Calculated properties

formula; symmetry; system; theory; remark; result
BaAgBi; P6_3/mmc; p-type transport; r2SCAN+SOC; The undoped crystal's own electrons and holes change the coefficient by 10 μV/K or more up to 10¹⁹ per cm³ at 300 K, up to 10¹⁹ at 600 K and up to 10²⁰ at 900 K, and the second set's often at heavier doping and lower temperature too. Those values, of which some even have their sign reversed, hang on the overlap, and on giving electrons and holes the same relaxation time. r2SCAN can close a real gap; "thermopower at 900 K for a doping level of 1e+18 cm⁻³ -52 μV K⁻¹; thermopower at 900 K for a doping level of 1e+19 cm⁻³ -36 μV K⁻¹; thermopower at 900 K for a doping level of 1e+20 cm⁻³ 66 μV K⁻¹"
Bi2SeS2; Immm; p-type transport; r2SCAN+SOC; The undoped crystal's own electrons and holes change the coefficient by 10 μV/K or more up to 10¹⁹ per cm³ at 600 K and up to 10²⁰ at 900 K, and the second set's often at heavier doping and lower temperature too. Those values, of which some even have their sign reversed, hang on the gap, and on giving electrons and holes the same relaxation time. r2SCAN usually makes a gap too narrow. HSE06 gives these bands a gap of 0.41 eV; "thermopower at 900 K for a doping level of 1e+18 cm⁻³ -57 μV K⁻¹; thermopower at 900 K for a doping level of 1e+19 cm⁻³ 50 μV K⁻¹; thermopower at 900 K for a doping level of 1e+20 cm⁻³ 246 μV K⁻¹; thermopower at 900 K for a doping level of 1e+21 cm⁻³ 104 μV K⁻¹"
2H-WS2; P63/mmc; holes; r2SCAN+SOC; The undoped crystal's own electrons and holes change the coefficient by 10 μV/K or more up to 10¹⁸ per cm³ at 900 K, and the second set's often at heavier doping and lower temperature too. Those values hang on the gap, and on giving electrons and holes the same relaxation time. r2SCAN usually makes a gap too narrow. HSE06 gives these bands a gap of 1.51 eV; "thermopower at 900 K for a doping level of 1e+18 cm⁻³ 551 μV K⁻¹; thermopower at 900 K for a doping level of 1e+19 cm⁻³ 390 μV K⁻¹; thermopower at 900 K for a doping level of 1e+20 cm⁻³ 204 μV K⁻¹; thermopower at 900 K for a doping level of 1e+21 cm⁻³ 83 μV K⁻¹"
Ba2UO2(PO4)2; P-1; conduction electrons; HSE06+SOC; The electrons are so heavy that they may hop rather than move in bands, which the calculation assumes; "thermopower at 900 K for a doping level of 1e+18 cm⁻³ -799 μV K⁻¹; thermopower at 900 K for a doping level of 1e+19 cm⁻³ -601 μV K⁻¹; thermopower at 900 K for a doping level of 1e+20 cm⁻³ -402 μV K⁻¹; thermopower at 900 K for a doping level of 1e+21 cm⁻³ -198 μV K⁻¹"
Y3Au3Sb4; I-43d; conduction electrons; r2SCAN+SOC; The undoped crystal's own electrons and holes change the coefficient by 10 μV/K or more up to 10¹⁸ per cm³ at 600 K and up to 10¹⁹ at 900 K, and the second set's often at heavier doping and lower temperature too. Those values hang on the gap, and on giving electrons and holes the same relaxation time. r2SCAN usually makes a gap too narrow. HSE06 gives these bands a gap of 0.86 eV; "thermopower at 900 K for a doping level of 1e+18 cm⁻³ -344 μV K⁻¹; thermopower at 900 K for a doping level of 1e+19 cm⁻³ -405 μV K⁻¹; thermopower at 900 K for a doping level of 1e+20 cm⁻³ -246 μV K⁻¹; thermopower at 900 K for a doping level of 1e+21 cm⁻³ -82 μV K⁻¹"
Ba3BN3; P4/mmm; conduction electrons; HSE06+SOC; -; "thermopower at 900 K for a doping level of 1e+18 cm⁻³ -568 μV K⁻¹; thermopower at 900 K for a doping level of 1e+19 cm⁻³ -373 μV K⁻¹; thermopower at 900 K for a doping level of 1e+20 cm⁻³ -193 μV K⁻¹; thermopower at 900 K for a doping level of 1e+21 cm⁻³ -106 μV K⁻¹"
BaSr4O5; C2/m; electrons; HSE06+SOC; -; "thermopower at 900 K for a doping level of 1e+18 cm⁻³ -658 μV K⁻¹; thermopower at 900 K for a doping level of 1e+19 cm⁻³ -460 μV K⁻¹; thermopower at 900 K for a doping level of 1e+20 cm⁻³ -266 μV K⁻¹; thermopower at 900 K for a doping level of 1e+21 cm⁻³ -99 μV K⁻¹"
K2AgNbS4; Fddd; p-type transport; HSE06+SOC; -; "thermopower at 900 K for a doping level of 1e+18 cm⁻³ 754 μV K⁻¹; thermopower at 900 K for a doping level of 1e+19 cm⁻³ 556 μV K⁻¹; thermopower at 900 K for a doping level of 1e+20 cm⁻³ 359 μV K⁻¹; thermopower at 900 K for a doping level of 1e+21 cm⁻³ 174 μV K⁻¹"
SrHfGeO5; C2/c; electrons; HSE06+SOC; -; "thermopower at 900 K for a doping level of 1e+18 cm⁻³ -532 μV K⁻¹; thermopower at 900 K for a doping level of 1e+19 cm⁻³ -336 μV K⁻¹; thermopower at 900 K for a doping level of 1e+20 cm⁻³ -155 μV K⁻¹"
dialuminium titanium pentaoxide; Cmc2_1; p-type transport; r2SCAN+SOC; -; "thermopower at 900 K for a doping level of 1e+18 cm⁻³ 874 μV K⁻¹; thermopower at 900 K for a doping level of 1e+19 cm⁻³ 676 μV K⁻¹; thermopower at 900 K for a doping level of 1e+20 cm⁻³ 478 μV K⁻¹; thermopower at 900 K for a doping level of 1e+21 cm⁻³ 282 μV K⁻¹"
GaTiSbO6; P4_2nm; p-type transport; HSE06+SOC; -; "thermopower at 900 K for a doping level of 1e+18 cm⁻³ 690 μV K⁻¹; thermopower at 900 K for a doping level of 1e+19 cm⁻³ 492 μV K⁻¹; thermopower at 900 K for a doping level of 1e+20 cm⁻³ 297 μV K⁻¹; thermopower at 900 K for a doping level of 1e+21 cm⁻³ 126 μV K⁻¹"
ScRhSi2; Pnma; p-type transport; HSE06+SOC; -; "thermopower at 900 K for a doping level of 1e+18 cm⁻³ 6 μV K⁻¹; thermopower at 900 K for a doping level of 1e+19 cm⁻³ 6 μV K⁻¹; thermopower at 900 K for a doping level of 1e+20 cm⁻³ 7 μV K⁻¹; thermopower at 900 K for a doping level of 1e+21 cm⁻³ 11 μV K⁻¹"
Mg2PtSi; P6_3/mmc; conduction electrons; HSE06+SOC; -; "thermopower at 900 K for a doping level of 1e+18 cm⁻³ 3 μV K⁻¹; thermopower at 900 K for a doping level of 1e+19 cm⁻³ 3 μV K⁻¹; thermopower at 900 K for a doping level of 1e+20 cm⁻³ 3 μV K⁻¹; thermopower at 900 K for a doping level of 1e+21 cm⁻³ 1 μV K⁻¹"
CuRhS2; R-3m; p-type transport; HSE06+SOC; -; "thermopower at 900 K for a doping level of 1e+18 cm⁻³ 776 μV K⁻¹; thermopower at 900 K for a doping level of 1e+19 cm⁻³ 578 μV K⁻¹; thermopower at 900 K for a doping level of 1e+20 cm⁻³ 380 μV K⁻¹; thermopower at 900 K for a doping level of 1e+21 cm⁻³ 185 μV K⁻¹"
Sr5Sn2P6; Pbam; electrons; r2SCAN+SOC; The undoped crystal's own electrons and holes change the coefficient by 10 μV/K or more up to 10¹⁸ per cm³ at 900 K, and the second set's often at heavier doping and lower temperature too. Those values hang on the gap, and on giving electrons and holes the same relaxation time. r2SCAN usually makes a gap too narrow. HSE06 gives these bands a gap of 1.02 eV; "thermopower at 900 K for a doping level of 1e+18 cm⁻³ -291 μV K⁻¹; thermopower at 900 K for a doping level of 1e+19 cm⁻³ -330 μV K⁻¹; thermopower at 900 K for a doping level of 1e+20 cm⁻³ -176 μV K⁻¹"
δ-gallium monoselenide; P6_3mc; conduction electrons; r2SCAN+SOC; -; "thermopower at 900 K for a doping level of 1e+18 cm⁻³ -685 μV K⁻¹; thermopower at 900 K for a doping level of 1e+19 cm⁻³ -488 μV K⁻¹; thermopower at 900 K for a doping level of 1e+20 cm⁻³ -295 μV K⁻¹; thermopower at 900 K for a doping level of 1e+21 cm⁻³ -128 μV K⁻¹"
K3VO3S; P2_1/m; p-type transport; HSE06+SOC; The holes are so heavy that they may hop rather than move in bands, which the calculation assumes; "thermopower at 900 K for a doping level of 1e+18 cm⁻³ 812 μV K⁻¹; thermopower at 900 K for a doping level of 1e+19 cm⁻³ 613 μV K⁻¹; thermopower at 900 K for a doping level of 1e+20 cm⁻³ 414 μV K⁻¹; thermopower at 900 K for a doping level of 1e+21 cm⁻³ 213 μV K⁻¹"
α-BaAl2Ge2; -; conduction electrons; HSE06+SOC; -; "thermopower at 900 K for a doping level of 1e+18 cm⁻³ -30 μV K⁻¹; thermopower at 900 K for a doping level of 1e+19 cm⁻³ -34 μV K⁻¹; thermopower at 900 K for a doping level of 1e+20 cm⁻³ -67 μV K⁻¹; thermopower at 900 K for a doping level of 1e+21 cm⁻³ -49 μV K⁻¹"
Ca2PdF6; Cmce; p-type transport; r2SCAN+SOC; "The undoped crystal's own electrons and holes change the coefficient by 10 μV/K or more up to 10¹⁸ per cm³ at 900 K, and the second set's often at heavier doping and lower temperature too. Those values hang on the gap, and on giving electrons and holes the same relaxation time. r2SCAN usually makes a gap too narrow. HSE06 gives these bands a gap of 3.76 eV; The holes are so heavy that they may hop rather than move in bands, which the calculation assumes"; "thermopower at 900 K for a doping level of 1e+18 cm⁻³ 709 μV K⁻¹; thermopower at 900 K for a doping level of 1e+19 cm⁻³ 636 μV K⁻¹; thermopower at 900 K for a doping level of 1e+20 cm⁻³ 439 μV K⁻¹; thermopower at 900 K for a doping level of 1e+21 cm⁻³ 236 μV K⁻¹"
K2ZrSi3O9; P63/m; holes; r2SCAN+SOC; The holes are so heavy that they may hop rather than move in bands, which the calculation assumes; "thermopower at 900 K for a doping level of 1e+18 cm⁻³ 867 μV K⁻¹; thermopower at 900 K for a doping level of 1e+19 cm⁻³ 669 μV K⁻¹; thermopower at 900 K for a doping level of 1e+20 cm⁻³ 471 μV K⁻¹; thermopower at 900 K for a doping level of 1e+21 cm⁻³ 272 μV K⁻¹"
K2AuBi; Cmcm; electrons; HSE06+SOC; -; "thermopower at 900 K for a doping level of 1e+18 cm⁻³ -589 μV K⁻¹; thermopower at 900 K for a doping level of 1e+19 cm⁻³ -396 μV K⁻¹; thermopower at 900 K for a doping level of 1e+20 cm⁻³ -219 μV K⁻¹; thermopower at 900 K for a doping level of 1e+21 cm⁻³ -100 μV K⁻¹"
Rb3Cd2Cl7; I4/mmm; p-type transport; HSE06+SOC; -; "thermopower at 900 K for a doping level of 1e+18 cm⁻³ 778 μV K⁻¹; thermopower at 900 K for a doping level of 1e+19 cm⁻³ 579 μV K⁻¹; thermopower at 900 K for a doping level of 1e+20 cm⁻³ 380 μV K⁻¹; thermopower at 900 K for a doping level of 1e+21 cm⁻³ 176 μV K⁻¹"
CdAlAsSe; R3m; p-type transport; r2SCAN+SOC; -; "thermopower at 900 K for a doping level of 1e+18 cm⁻³ 659 μV K⁻¹; thermopower at 900 K for a doping level of 1e+19 cm⁻³ 462 μV K⁻¹; thermopower at 900 K for a doping level of 1e+20 cm⁻³ 276 μV K⁻¹; thermopower at 900 K for a doping level of 1e+21 cm⁻³ 128 μV K⁻¹"
Rh6Sn5B2; P-62m; conduction electrons; HSE06+SOC; -; "thermopower at 900 K for a doping level of 1e+18 cm⁻³ 4 μV K⁻¹; thermopower at 900 K for a doping level of 1e+19 cm⁻³ 4 μV K⁻¹; thermopower at 900 K for a doping level of 1e+20 cm⁻³ 4 μV K⁻¹; thermopower at 900 K for a doping level of 1e+21 cm⁻³ -2 μV K⁻¹"
Ba3MoO6; C2/m; conduction electrons; r2SCAN+SOC; -; "thermopower at 900 K for a doping level of 1e+18 cm⁻³ -712 μV K⁻¹; thermopower at 900 K for a doping level of 1e+19 cm⁻³ -514 μV K⁻¹; thermopower at 900 K for a doping level of 1e+20 cm⁻³ -320 μV K⁻¹; thermopower at 900 K for a doping level of 1e+21 cm⁻³ -144 μV K⁻¹"
dicesium disulfide; Immm; p-type transport; HSE06+SOC; -; "thermopower at 900 K for a doping level of 1e+18 cm⁻³ 717 μV K⁻¹; thermopower at 900 K for a doping level of 1e+19 cm⁻³ 519 μV K⁻¹; thermopower at 900 K for a doping level of 1e+20 cm⁻³ 324 μV K⁻¹; thermopower at 900 K for a doping level of 1e+21 cm⁻³ 148 μV K⁻¹"
hexagonal zirconium(II) oxide; -; conduction electrons; HSE06+SOC; -; "thermopower at 900 K for a doping level of 1e+18 cm⁻³ -27 μV K⁻¹; thermopower at 900 K for a doping level of 1e+19 cm⁻³ -34 μV K⁻¹; thermopower at 900 K for a doping level of 1e+20 cm⁻³ -64 μV K⁻¹"
Ga2Ge2O7; P2_1/c; p-type transport; HSE06+SOC; -; "thermopower at 900 K for a doping level of 1e+18 cm⁻³ 862 μV K⁻¹; thermopower at 900 K for a doping level of 1e+19 cm⁻³ 664 μV K⁻¹; thermopower at 900 K for a doping level of 1e+20 cm⁻³ 465 μV K⁻¹; thermopower at 900 K for a doping level of 1e+21 cm⁻³ 266 μV K⁻¹"
C16H12Ag2N8; P-1; conduction electrons; HSE06+SOC; The electrons are so heavy that they may hop rather than move in bands, which the calculation assumes; "thermopower at 900 K for a doping level of 1e+18 cm⁻³ -712 μV K⁻¹; thermopower at 900 K for a doping level of 1e+19 cm⁻³ -514 μV K⁻¹; thermopower at 900 K for a doping level of 1e+20 cm⁻³ -314 μV K⁻¹; thermopower at 900 K for a doping level of 1e+21 cm⁻³ -99 μV K⁻¹"
Bi3InO6; R-3; holes; HSE06+SOC; -; "thermopower at 900 K for a doping level of 1e+18 cm⁻³ 803 μV K⁻¹; thermopower at 900 K for a doping level of 1e+19 cm⁻³ 604 μV K⁻¹; thermopower at 900 K for a doping level of 1e+20 cm⁻³ 406 μV K⁻¹; thermopower at 900 K for a doping level of 1e+21 cm⁻³ 207 μV K⁻¹"
Tl2TiO3; Pnma; conduction electrons; r2SCAN+SOC; -; "thermopower at 900 K for a doping level of 1e+18 cm⁻³ -579 μV K⁻¹; thermopower at 900 K for a doping level of 1e+19 cm⁻³ -383 μV K⁻¹; thermopower at 900 K for a doping level of 1e+20 cm⁻³ -210 μV K⁻¹; thermopower at 900 K for a doping level of 1e+21 cm⁻³ -94 μV K⁻¹"
orthorhombic silicon monophosphide; Cmc2_1; p-type transport; HSE06+SOC; -; "thermopower at 900 K for a doping level of 1e+18 cm⁻³ 685 μV K⁻¹; thermopower at 900 K for a doping level of 1e+19 cm⁻³ 486 μV K⁻¹; thermopower at 900 K for a doping level of 1e+20 cm⁻³ 291 μV K⁻¹; thermopower at 900 K for a doping level of 1e+21 cm⁻³ 110 μV K⁻¹"